compound & system & theory & remark & result \\
\hline
hydroxyl-terminated bixbyite In$_2$O$_3$(111) with 3.4 bridging OH groups per square nanometer & band of the antisymmetric Si-C stretch of CH3 bonded to Si (mixed with the rock of CH3 bonded to Si; one mode per cell) at the reacting site after the step O-H* + SiMe3(NMe2) → O-SiMe3* + HNMe2, 1.8 nm² cell & r2SCAN+rVV10 & noisy force constants; the product may have lower forms & bond-parallel Cartesian force constant k$_∥$ between the two bonded atoms 14.6 eV/Å²; weight of the assigned motion in the band 56 % \\
OH/H-terminated AlN(10-10) (one OH on each surface Al, one H on each surface N) & band of the symmetric Hf-N stretch of N bonded to two C and Hf (mixed with the rock of CH3 bonded to N; symmetric N-C stretch of CH3 bonded to N; one mode per cell) at the reacting site after the step O-H* + Hf(NMe2)4 → O-Hf(NMe2)3* + HNMe2, 0.9 nm² cell & r2SCAN+rVV10 & noisy force constants; the product may have lower forms & bond-parallel Cartesian force constant k$_∥$ between the two bonded atoms 15.9 eV/Å²; weight of the assigned motion in the band 41 % \\
bare iridium (111) substrate & band of the symmetric C-H stretch of CH3 bonded to C (2 modes per cell) at the reacting site after the step ZnEt* → Zn* + Et* (earlier: ZnEt2 dissociates at its bond to Et), 1.0 nm² cell & r2SCAN+rVV10 & noisy force constants; the product may have lower forms & bond-parallel Cartesian force constant k$_∥$ between the two bonded atoms 28.2 eV/Å² \\